DFT results

Formula	Space group	System	Theory	Result	measured
cubic MoNa2O4	-	-	r2SCAN	theoretical band gap E_g 4.86 eV	optical gap = 4.57 eV (absorption edge from [F(R)hv]^2 plot, UV-Vis diffuse reflectance)
OsFeCa2O6	#14	-	r2SCAN+U	net spin moment 0.00 μB/atom	-
rock-salt MgS	-	temperature: 300	Boltzmann equation in PET-MAD, on a structure that the potential relaxed and DFT didn't	isotropic average of the lattice thermal conductivity κ_l at 300 K from MLP-based BTE calculations 17.77 W/mK; highest principal lattice thermal conductivity at 300 K from the Peierls–Boltzmann equation with a machine-learned force field 17.77 W/mK; phonon thermal conductivity κ_ph in the direction where it is lowest, from the Boltzmann equation with an ML potential at 300 K 17.77 W/mK; highest-to-lowest directional ratio of lattice thermal conductivity κ_l at 300 K obtained by solving the BTE with a machine learning potential (MLP) 1.00; MLIP-BTE average κ_lat at 300 K with no isotope scattering 18.72 W/mK; mean frequency-normalised phonon linewidth at 300 K from MLIP-based Boltzmann transport 1.31 %	-
Cu3YO3	#204	-	r2SCANh	theoretical band gap E_g 2.17 eV	-
BiScAlTe3	R-3m	-	r2SCAN+D4	net spin moment 0.00 μB/atom	-
HfTaSi	P4/mbm	-	r2SCAN	ρ 12.53 g/cm^3; energy above the lowest-energy combination of other phases 45 meV atom⁻¹; cohesive energy 7.03 eV/atom; DOS at E_F 0.48 per eV per atom	-
BiSbSe4	#12	-	r2SCAN+rVV10	ρ 6.46 g/cm^3; energy above the lowest-energy combination of other phases 14 meV atom⁻¹; cohesive energy 2.98 eV/atom	-
Ga4NbO8	C2/m	-	HSE06	theoretical band gap E_g 1.47 eV	-